Simulation summary

Mo<sub>3</sub>SnS<sub>6</sub>Se<sub>2</sub> (space group P3m1)
functional: rVV10
density of states within about 0.4 eV of the Fermi level: 0.092 states/eV per atom